Compound  System  Method  Remark  Rising-edge energy at 0.25 Mb in the O K-edge absorption spectrum [eV]  Centroid energy of the O K-edge absorption spectrum between 528 and 548 eV [eV]  Position of the 1st of 2 absorption peaks at the O K edge [eV]  Energy of the 2nd of 2 peaks in the O K-edge XANES [eV]
amorphous InGaZnO4 of low density (5.53 g/cm³)  O atom (neighbours Zn at 1.91 Å (which has 3 O), Ga at 1.93 Å (4 O), Zn at 2.12 Å (4 O), In at 2.26 Å (5 O); 2.48 Å from the defect) at an O vacancy (charge +2; the missing O was bonded to 2 In and 1 Zn; nearest metals In at 2.2 Å, In at 2.4 Å, Zn at 2.6 Å, Zn at 3.7 Å and Zn at 3.7 Å), 1 eV broadening, energy scale calibrated to ZnO's measured peak  LAK with a full core hole on r²SCAN geometries  such values missed their lab check; a learned potential made the glass  531.95  538.21  535.0  539.1